DFT results

Compound & Symmetry & System & Method & Remark & Result \\
\hline
ferroelectric orthorhombic (Pca2_1) Hf$_{0.5}$Zr$_{0.5}$O$_{2}$(111) sandwiched between short-circuited Pt(111) electrodes & - & 6 cation planes thick, ordered alloy, fcc Pt strained to fit the film, abrupt single-domain model, polarization counted from cubic fluorite, with 1 O added for each outermost cation at its top interface, polarized away from the top interface & RPBE on r²SCAN+rVV10 geometries & not checked against measurements; an electrode reconstructed & out-of-plane electric field E$_{z}$ inside the film (negative if antiparallel to P) -4.0 MV/cm \\
InGaZnO$_{4}$ & P2/m, monoclinic & Hf-for-In substitution paired with a W-for-In substitution, ordered cations, on the In site with 6 O neighbours (mean 2.19 Å) and the In site with 6 O neighbours (mean 2.19 Å), spin 1 μB at q = +3 and 2 μB at q = +2, metastable configuration at q = +3 & HSE06 & the pair isn't bound at some charges; such energies were too low in their lab check & E$_{abs}$ for electron photoemission to the conduction band from q = +2 (vertical) 1.62 eV; vertical PL energy, valence band hole captured by the defect at q = +2 1.40 eV \\
near-interfacial V_O (H added) in GeO$_{2}$/Ge(001) & - & 0.4 Å deep in a-GeO$_{2}$, measured from interface 1 & HSE06 & one site in one model; shallow levels aren't counted; the passivant doesn't stay bonded at the defect & q(E$_{F}$ = E$_{VBM}$), Ge 1 e; stable defect charge at the n-type limit of the Ge gap (E$_{F}$ = E$_{CBM}$) -1 e \\
SiH$_{3}$CH$_{3}$(ads) → CH$_{3}$(ads) + SiH$_{3}$(ads) on Si-terminated WSi$_{2}$(112) (tetragonal phase) precovered with 8.0×10¹⁴ Cl atoms/cm² & - & in-plane cell area 1.24 nm² & optB88-vdW//rev-vdW-DF2 & the same calculation in rev-vdW-DF2 missed its lab check on clean surfaces' barriers; the layer has a lower arrangement that the search missed; the surface itself rearranges; counts from the reactant's rearranged layer; the top may be too high, as its layer is in a higher form than the reactant's; may include a further rebuilding of the surface; only an estimate, as no saddle converged & transition-state level on the energy profile, with the gas-phase reactant as zero 2.79 eV; TS energy shift, covered minus clean surface, gas-referenced 1.84 eV \\
ordered Hf$_{0.5}$Zr$_{0.5}$O$_{2}$ & Pc, monoclinic & N interstitial, spin magnetic moments of 1 and 0 μB in charge states 0 and -1, respectively & HSE06 & one vibration describes it poorly; the host also self-traps holes; such values missed their lab check & 0 K emission peak width (FWHM) for capture of a VBM hole by the -1 charge state 0.53 eV \\
L10 TiAl(101) / 7.2 Cl atoms per nm² / L10 TiAl(101) junction & - & bottom layer named first, in-plane close-packed rows parallel, upper lead aligned with lower lead & RPBE & the same calculation in r2SCAN missed its lab check; an idealized interface; the parted faces rebuild; a lower structure may exist & W$_{sep}$,min 0.46 J/m² \\
interstitial H in amorphous In-Hf-Zn oxide (In:Hf:Zn = 3:1:2) & - & mean over sites & r²SCAN + transition-state theory & a learned potential made the glass; not checked against measurements; in r2SCAN it would probably ionise first at some sites & log10 of the hop rate (s⁻¹) for the lowest-barrier H jump between metal atoms, charge state -1, 100 °C 0.5; log10 of the hop rate (s⁻¹) for the lowest-barrier H jump between metal atoms, charge state -1, 250 °C 4.1; log10 of the hop rate (s⁻¹) for the lowest-barrier H jump between metal atoms, charge state -1, 400 °C 6.0 \\
amorphous phase of In-Ga-Zn-O with 2:1:3 cation stoichiometry & - & O atom (of a hydroxyl; neighbours Zn at 2.06 Å (which has 4 O), In at 2.28 Å (5 O), In at 2.38 Å (5 O); H at 0.981 Å; 0.98 Å from the defect) at interstitial H (charge +1; as a hydroxyl; nearest metals Zn at 2.4 Å, In at 2.7 Å, In at 2.7 Å, Zn at 2.9 Å and Zn at 3.0 Å), spectrum broadened by 1 eV, photon energies calibrated using the experimental ZnO peak & r²SCAN with a full core hole & such values missed their lab check; a learned potential made the glass & onset energy of the oxygen K-edge NEXAFS spectrum at the 0.25 Mb level 533.46 eV; intensity-weighted mean energy of the O K-edge absorption (528–548 eV) 539.09 eV; E$_{peak}$ (O K-edge XAS, peak 1 of 2) 535.1 eV; O K-edge absorption peak energy (2nd of 2 peaks) 538.0 eV \\
a-GaZnO (Ga:Zn = 1:5) & - & Zn atom (bonded to 3 O; to 4 O without the defect; 2.28 Å from the defect) at an O vacancy with one H 2.8 Å away (charge -1; as H on metal; the missing O was bonded to 1 Ga and 2 Zn; the metals nearest to the vacant site are Zn at 1.5 Å, Ga at 1.6 Å, Zn at 1.9 Å, Zn at 3.2 Å and Zn at 3.5 Å) & LAK on r²SCAN geometries & such values missed their lab check; a learned potential made the glass; metals trap two of the electrons, and in HSE06 such forms are almost never as stable as charge +1 & C_Q (e²qQ/h) of ⁶⁷Zn 46.7 MHz \\
Si(001)–SiO$_{2}$ interface model 3 & - & O atom (bonded to 2 Si at 1.60 Å with an angle of 156°; 3.2 Å from the defect's centre; 4.6 Å into the amorphous SiO2 from the other interface) at an O dangling bond (backed by one Si) with Cl in place of the O (charge 0; 5.5 Å into the amorphous SiO2 from the interface) in a stack & HSE06 & one small model of the interface & q_O (IAO, ground state) -0.92 e \\
cubic BAs & F-43m & interstitial Al, in the lowest form on its migration path & PBEsol & not checked against measurements & relaxation volume at charge +3, Fermi level at the top of the valence band 17.2 Å^3; relaxation volume (charge state +3, electron reservoir at the CBM) 13.8 Å^3 \\
a-InZnO (In:Zn = 5:1) & - & Zn atom (neighbours O at 1.92, 1.96 and 1.99 Å; H at 1.77 Å; nearest metal Zn at 2.80 Å; 1.77 Å from the defect) at an O vacancy holding one H (charge +1; as H on metal; the missing O was bonded to 1 In and 2 Zn; nearest metals Zn at 1.8 Å, Zn at 1.9 Å, In at 2.0 Å, In at 3.2 Å and In at 3.7 Å) & r²SCAN ΔSCF & not checked against measurements; a learned potential made the glass; without the cell's charged background, about 0.2 eV higher per unit of positive charge & Zn 2p core-level shift (CLS) from the mean Zn binding energy in the pristine film 0.42 eV \\
wurtzite AlN(0001) capacitor with short-circuited Ni(001) electrodes & - & single-domain film of 8 cation layers, abrupt interfaces, fcc-Ni coherently strained to the film & r²SCAN+rVV10 & not checked against measurements; the electrode is strained by up to 5.8% & out-of-plane electric field E$_{z}$ inside the film (negative if antiparallel to P) 0.6 MV/cm \\
wurtzite AlN & P63mc & O on N's site next to Zr on Al's site, charge +1, spin 1/2, about Cs symmetry, nucleus: Al with 4 N at 1.87 to 1.90 Å, 3.3 Å from the atom with the most spin & DD-PBE0 on HSE06 geometries & the isotropic part lacks core polarization & ²⁷Al isotropic hyperfine coupling constant 19.6 MHz; ²⁷Al anisotropic hyperfine constant b (A∥ = a + 2b) 1.51 MHz \\
Ge & Fd$\bar{3}$m, cubic & He interstitial at the Lomer dislocation, Burgers vector 1/2⟨110⟩, line along ⟨110⟩, glide plane (001), core structure: 5/7 ring, one defect per 16.1 Å of line & dielectric-dependent r²SCAN hybrid on r²SCAN geometries & the same calculation in r2SCAN missed its lab check in Si; an electronic state is unsure; the crystal between the cell's cores is strongly sheared & E$_{b}$ to the dislocation (q = 0, E$_{b}$ > 0 attractive) 0.56 eV \\
anatase TiO$_{2}$ & I4$_{1}$/amd, tetragonal & Al-for-Ti substitution paired with an Y-for-Ti substitution, charge -1, spin 1/2, about Cs symmetry, nucleus: Al with 6 O at 1.85 to 2.03 Å, part of the defect, 2.03 Å from the atom with the most spin & HSE06 & this charge is never the stable one & ²⁷Al C$_{Q}$ -5.04 MHz; nuclear quadrupole coupling asymmetry η 0.88; integrated spin magnetization in the atom's Voronoi volume -0.006 electrons; s-orbital spin population in the atom's PAW sphere -0.002 electrons; l = 1 component of the spin population in the atom's PAW sphere -0.003 electrons; integrated d spin density inside the atomic PAW sphere -0.002 electrons \\
bare monoclinic ZrO$_{2}$($\bar{1}$11) substrate & - & ordered monolayer of the phosphonic acid C12H24F3O3P (R-PO(OH)2 → RPO3H* + H*, R = 12,12,12-trifluorododecyl, H* on a surface anion), packing density 2.25 molecules/nm², 1 per supercell & rev-vdW-DF2 & protons moved, so the layer isn't quite the equation's product & total number of gauche linkages in the tails 0 per cell; number of adsorbate–surface bonds averaged over the molecules 3 per molecule; mean d(O_mol–Zr_surf) 2.19 Å \\
heavily doped GaP (F-43m) with 3.12% substitution of P by Si ([Si] = 7.7×10²⁰ cm⁻³) & - & periodically repeated neutral dopants, lattice constants fixed at the undoped r2SCAN values, no SOC & TASK on r²SCAN geometries & not checked against measurements & folding-corrected band slope dE/dk at the Fermi surface relative to the undoped band's 0.99; unfolded spectral weight at the Fermi wave vector k$_{F}$ 80 %; Si character of the band at the Fermi surface 7.2 %; projection of the pristine host band onto the atom the dopant replaces, at the Fermi surface 2.3 % \\
aqueous oxidation of the Si-P bond of Si(OH)3-PH2 (a cluster model of phosphorus-doped silicon) by peracetic acid & - & 3 more waters included explicitly, 1 mol dm⁻³ etchant, oxidation proceeds stepwise & B3LYP-D4/C-PCM & this method missed its lab check; B3LYP-D4 and ωB97M-V disagree, so the saddle may be misplaced & Gibbs free energy increase at 25 °C between the two points that define the ωB97M-V barrier 51.1 kJ/mol \\
diamond(111), with one H on each top C atom & - & etch step (*C)3CH + NF2(g) → (*C)3C• + NHF2(g) (NF2• taking H), 0.88 nm² cell & HSE06-D3(BJ)//r²SCAN+rVV10 with a ωB97M-V cluster correction & r2SCAN+rVV10 missed its lab check on barriers; semilocal DFT tends to lower or remove radicals' barriers & ΔE‡ measured from the separated reactants 1.04 eV; reverse barrier from the adsorbed products 0.24 eV \\
cubic Sc$_{2}$O$_{3}$ & - & Al-for-Sc substitution paired with a F-for-O substitution, most favourable atomic arrangement for each defect charge & HSE06 & the supercell may bias an open shell's anisotropy; a charge isn't stable at this strain; not checked against measurements & defect level (0/-1) above E$_{v}$ with +2% biaxial strain in the (001) plane, in the energetically preferred orientation 5.219 eV \\
Ga3AlP4 & P-43m & interstitial Mn, an ordered alloy & HSE06 & a lower state may be missing; this method missed its lab check on levels & no-phonon line energy for hole trapping by the defect in charge state +1 1.32 eV; lattice reorganization energy λ (h⁺ capture, initial q = +1) 0.15 eV; ⟨ħω⟩ (h⁺ capture, initial q = +1) 33 meV; lower bound to the Huang-Rhys S factor for hole capture at a centre in charge state +1 4.4; ΔE$_{b}$ (classical, nonradiative hole capture, q = +1) 2.37 eV; luminescence peak if a centre of charge +1 captures a hole radiatively 1.18 eV \\
fluorinated w-ZnO(10$\bar{1}$0) (11.9 F/nm²) & - & ligand transfer F* + SiFCl3 → Cl* + SiF2Cl2, which hands Cl to a top Zn atom (originally bonded to 4 F and 1 O), surface area of 1.34 nm² per cell & HSE06-D3(BJ)//r²SCAN+rVV10 & not checked against measurements; the surface is metastable, as it has a lower form & adsorption energy of the unreacted molecule (negative = exothermic) -0.55 eV; reaction energy ΔE = E(separated products) − E(separated reactants) -1.10 eV; reaction energy to the adsorbed products, referenced to the separated reactants, excluding desorption -1.59 eV; ΔE$_{des}$ of the gaseous product 0.48 eV \\
Ar at the Σ5 (001) twist boundary in body-centred cubic Mo & - & solute on the Mo site 0.4 Å away from the interface plane, boundary area of 0.99 nm² per solute atom & r2SCAN & this method missed its lab check & dopant or impurity segregation energy, bulk Mo substitutional site as zero (negative if trapped) -1.89 eV \\
HfSiO$_{4}$ & I4$_{1}$/amd, tetragonal & Fe-for-Hf substitution, total magnetic moment 7 μB for q = +1 and 6 μB for q = 0, metastable configuration at q = +1 & HSE06 & the spin is unsure; such values missed their lab check & effective phonon energy ħΩ in charge state +1, along the +1/0 configuration coordinate 27 meV; relaxation energy in charge state 0, from the equilibrium geometry of charge state +1 1.22 eV; Huang–Rhys S of the final charge state 0 after a vertical transition at the geometry of charge state +1 31; effective phonon energy ħΩ in charge state 0, along the +1/0 configuration coordinate 33 meV; full width at half maximum of the emission band at 0 K for electron capture at charge +1 0.56 eV \\
acetic acid adsorbed on fluorinated α-Al2O3(1-102), with 8.2 terminal F and 8.2 bridging F per nm² & - & coverage 0.82 per nm², intact & ωB97M-V//r²SCAN+rVV10 & not checked against measurements; the surface is metastable, as it has a lower form; a bond of the surface opens & adsorbate binding energy E$_{b}$ (more negative = stronger binding) -2.48 eV \\
diamond cubic Si & Fd$\bar{3}$m, cubic & Au on a lattice site paired with B on a lattice site, most favourable atomic arrangement for each defect charge & HSE06 & the spin is unsure; the pair may not be bound; a charge isn't stable at this strain & defect level (0/-1) above E$_{v}$ with -2% biaxial strain in the (001) plane, in the energetically preferred orientation 0.913 eV \\
beta-Si3N4 & P63/m & Al on Si's site next to Al on Si's site, charge -1, spin 1/2, about Cs symmetry, nucleus: Si with 4 N at 1.72 to 1.73 Å, 1.73 Å from the atom with the most spin & PBEsol on HSE06 geometries & - & integrated spin magnetization in the atom's Voronoi volume 0.007 electrons \\
fluorinated bixbyite Y2O3(111), with 3.1 F per nm² & - & reaction YH2* + F* + SiH4(g) → YH3* + SiH3F(g) at a top Y atom (originally bonded to 3 O and 3 F), 1.94 nm² cell & ωB97M-V//r²SCAN+rVV10 & not checked against measurements & reaction energy ΔE for taking up the ligand 1.28 eV \\
face-centered cubic Co & - & Re on a lattice site & PBEsol & the same calculation in RPBE missed its lab check & V$_{rel}$ 1.9 Å^3; formation energy sensitivity to equibiaxial tensile strain in the (111) plane, ∂E$_{form}$/∂ε -41 meV/%; strain coefficient of the formation energy for uniaxial stress along [100], tension positive -7 meV/% \\
ordered In$_{0.25}$Al$_{0.75}$P & P$\bar{4}$3m, cubic & Ca-for-In substitution, ordered alloy & HSE06 & not converged with the cell's size; a lower state may be missing; not checked against measurements & full width at half maximum of the emission band at 300 K for electron capture at charge 0 0.30 eV \\
the aqueous cleavage of the Al-N bond of Al(OH)F(H2O)-NHAl(OH)2(H2O) (a cluster model of AlN) by HF2⁻ & - & 3 further explicit waters, etchant at 1 mol/L, a path on which the metal first binds the new group & ωB97M-V/C-PCM//B3LYP-D4 & this method missed its lab check; rough, as its top isn't a saddle; the metal has fewer neighbors than in many solids, so may react far more easily than its film; the metal may hold too few waters; ωB97M-V's barriers on metals are below measured ones; forms with a further bridge, which can be much lower, were left out & overall free-energy barrier ΔG‡ (25 °C, largest climb from the reactants or any earlier minimum) 48.1 kJ/mol; base-10 logarithm of the per-bond Eyring rate in s⁻¹ at 25 °C and an etchant concentration of 1 mol L⁻¹ 4.4 \\